{"formula": "Ti2P2As3Cl3", "sg": "Cm", "xc": "PBE+D3(BJ)", "formation enthalpy [eV atom⁻¹]": -0.6}
{"formula": "In6As5N", "sg": "P31m", "case": "biaxially strained by +2.4% in the (0001) plane, cell otherwise fixed", "xc": "DFT (PBEsol)", "strain energy [meV per atom]": 12.68, "direction-averaged in-plane stress σ_ip (positive for tension) [GPa]": 3.228}
{"formula": "ZrPt2Se6", "sg": "P-3m1", "xc": "HSE06 hybrid DFT", "calculated bandgap [eV]": 0.0}
{"formula": "AlNO4", "sg": "P63mc", "xc": "DFT (PBE)", "remark": "doubtful", "hole effective mass m_h* harmonically averaged over directions [m_0]": 1.764}